compound & space group & method & remark & result \\
\hline
In$_2$AlN$_3$ & Cmc2$_1$ & r2SCAN+rVV10 & - & rigidity modulus 77 GPa; elastic modulus 199 GPa \\
tetragonal AlInP$_2$(100) [zincblende (110)] deposited on cubic InP(100), fit 2 & - & r2SCAN+rVV10 with HSE06 band edges & - & valence-band edge of AlInP$_2$ above that of InP -0.0830 eV; conduction-band edge of AlInP$_2$ above that of InP 0.722 eV \\
F-43m GaP(111)B on P-3m1 SnSe2(0001) & - & r2SCAN+rVV10 with HSE06 band edges & - & valence-band edge of GaP above that of SnSe$_2$ 0.867 eV; conduction-band edge of GaP above that of SnSe$_2$ 1.81 eV \\
cubic K$_2$SiF$_6$(111) deposited on cubic Si(111), fit 3 & - & r2SCAN+rVV10 with HSE06 band edges & - & valence-band edge of K$_2$SiF$_6$ above that of Si -4.86 eV; conduction-band edge of K$_2$SiF$_6$ above that of Si 4.22 eV \\
Pa-3 CuS2(100) on P4/nmm CaHCl(001) & - & r2SCAN+rVV10 & - & shortest interatomic distance across the interface 3.23 Å; interfacial dipole energy 0.00232 eV \\
orthorhombic FeP$_2$(010) deposited on cubic Rb$_2$PbCl$_6$(111) & - & r2SCAN+rVV10 with HSE06 band edges & - & valence-band edge of FeP$_2$ above that of Rb$_2$PbCl$_6$ 1.33 eV; conduction-band edge of FeP$_2$ above that of Rb$_2$PbCl$_6$ 0.669 eV \\
HfSi$_2$/Si(001) Schottky junction, with W segregated at the interface & - & r2SCAN with HSE06 band edges & this method failed a lab check: a barrier's change on adding atoms & Schottky barrier Φ$_n$ 0.279 eV; Schottky barrier Φ$_p$ 0.840 eV \\
cubic LaN(100) grown on cubic Si(100) & - & r2SCAN+rVV10 & - & shortest interatomic distance across the interface 1.76 Å; interfacial dipole energy -2.42 eV \\
CaGe/SiGe(110) Schottky junction & - & r2SCAN with HSE06 band edges & - & Schottky barrier Φ$_n$ 0.680 eV; Schottky barrier Φ$_p$ 0.354 eV \\
hexagonal MoS$_2$(0001) deposited on tetragonal CaHCl(001) & - & r2SCAN+rVV10 with HSE06 band edges & - & valence-band edge of MoS$_2$ above that of CaHCl 1.44 eV; conduction-band edge of MoS$_2$ above that of CaHCl -2.04 eV \\
tetragonal MoO$_2$(100) grown on cubic LaS(100) & - & r2SCAN+rVV10 & - & interfacial work of separation 1.92 J/m²; shortest interatomic distance across the interface 2.17 Å; work function of MoO$_2$ minus that of LaS 4.24 eV \\
MgZrGa$_2$ & P4/mmm & r2SCAN meta-GGA & - & rigidity modulus 66 GPa; elastic modulus 160 GPa \\